{"compound": "low-density amorphous InGaZnO4 (4.75 g/cm³)", "system": "O atom (neighbours Ga at 1.84 Å (which has 4 O), Ga at 1.90 Å (4 O), In at 2.11 Å (4 O); 2.3 Å from the defect) at an O vacancy (charge +2; the missing O was bonded to 1 In and 2 Ga; nearest metals In at 2.5 Å, Ga at 2.6 Å, Ga at 2.8 Å, Zn at 3.3 Å and Zn at 3.3 Å)", "method": "r²SCAN with half a core hole", "remark": "such values missed their lab check; a learned potential made the glass", "shift in the O K-edge absorption threshold with respect to the same atom without the defect [eV]": -0.37, "ΔE_centroid (O K-edge XAS, relative to the same atom without the defect) [eV]": -0.17}